First-principles data

compound & space group & theory & result \\
\hline
monoclinic Ir2SiY2 & C2/c & DFT-r2SCAN & mean net atomic charge of Y from Bader analysis 1.70 e; mean net atomic charge of Ir from Bader analysis -1.86 e; mean net atomic charge of Si from Bader analysis 0.32 e \\
hexagonal Ge2In3PdSc3 & P-62m & DFT-r2SCAN & mean net atomic charge of Sc from Bader analysis 1.50 e; mean net atomic charge of Pd from Bader analysis -1.29 e; mean net atomic charge of In from Bader analysis -0.07 e; mean net atomic charge of Ge from Bader analysis -1.51 e \\
La12Co5Ru & C2/m & r2SCAN+rVV10 & mean net atomic charge of La from Bader analysis 0.78 e; mean net atomic charge of Co from Bader analysis -1.51 e; mean net atomic charge of Ru from Bader analysis -1.76 e \\
monoclinic FIrO2 & Cc & DFT-r2SCAN & mean net atomic charge of Ir from Bader analysis 2.17 e; mean net atomic charge of O from Bader analysis -0.77 e; mean net atomic charge of F from Bader analysis -0.63 e \\
tetragonal Ge2LaNbTi & I-4m2 & DFT-r2SCAN & mean net atomic charge of La from Bader analysis 1.48 e; mean net atomic charge of Ti from Bader analysis 1.09 e; mean net atomic charge of Nb from Bader analysis 0.35 e; mean net atomic charge of Ge from Bader analysis -1.46 e \\
tetragonal Au8CaGa4 & I4/mmm & DFT-r2SCAN & mean net atomic charge of Ca from Bader analysis 1.48 e; mean net atomic charge of Au from Bader analysis -0.50 e; mean net atomic charge of Ga from Bader analysis 0.63 e \\
schuetteite (mercuric subsulfate) & P3_1 & DFT-r2SCAN & mean net atomic charge of Hg from Bader analysis 1.13 e; mean net atomic charge of S from Bader analysis 4.04 e; mean net atomic charge of O from Bader analysis -1.24 e \\
Mg4MnB10 & P6/mmm & DFT-r2SCAN & mean net atomic charge of Mg from Bader analysis 1.67 e; mean net atomic charge of Mn from Bader analysis 1.07 e; mean net atomic charge of B from Bader analysis -0.78 e \\
KFe2PdI8 & P-1 & r2SCAN+U+rVV10 & mean net atomic charge of K from Bader analysis 0.85 e; mean net atomic charge of Fe from Bader analysis 1.02 e; mean net atomic charge of Pd from Bader analysis 0.31 e; mean net atomic charge of I from Bader analysis -0.40 e \\
C13H19Cl2NO & P-1 & r2SCAN+rVV10 & mean net atomic charge of C from Bader analysis 0.11 e; mean net atomic charge of H from Bader analysis 0.10 e; mean net atomic charge of O from Bader analysis -1.18 e; mean net atomic charge of N from Bader analysis -1.09 e; mean net atomic charge of Cl from Bader analysis -0.50 e \\
RbKThCl6 & P-31c & r2SCAN+rVV10 & mean net atomic charge of Rb from Bader analysis 0.89 e; mean net atomic charge of K from Bader analysis 0.87 e; mean net atomic charge of Th from Bader analysis 2.63 e; mean net atomic charge of Cl from Bader analysis -0.73 e \\
tetragonal AuPd9Ta2 & P4/mmm & DFT-r2SCAN & mean net atomic charge of Ta from Bader analysis 1.63 e; mean net atomic charge of Pd from Bader analysis -0.33 e; mean net atomic charge of Au from Bader analysis -0.26 e \\
tetragonal Al3PdY4 & P4/mmm & DFT-r2SCAN & mean net atomic charge of Y from Bader analysis 1.43 e; mean net atomic charge of Pd from Bader analysis -1.76 e; mean net atomic charge of Al from Bader analysis -1.33 e \\
tetragonal O6PbRaTiZr & P4mm & DFT-r2SCAN & mean net atomic charge of Ra from Bader analysis 1.63 e; mean net atomic charge of Pb from Bader analysis 1.38 e; mean net atomic charge of Zr from Bader analysis 2.60 e; mean net atomic charge of Ti from Bader analysis 2.31 e; mean net atomic charge of O from Bader analysis -1.32 e \\
monoclinic As2O8SnSr & C2/m & DFT-r2SCAN & mean net atomic charge of Sr from Bader analysis 1.72 e; mean net atomic charge of Sn from Bader analysis 2.68 e; mean net atomic charge of As from Bader analysis 2.85 e; mean net atomic charge of O from Bader analysis -1.26 e \\
K3Ca(PO4)2 & C2/m & DFT-r2SCAN & mean net atomic charge of K from Bader analysis 0.87 e; mean net atomic charge of Ca from Bader analysis 1.65 e; mean net atomic charge of P from Bader analysis 3.86 e; mean net atomic charge of O from Bader analysis -1.50 e \\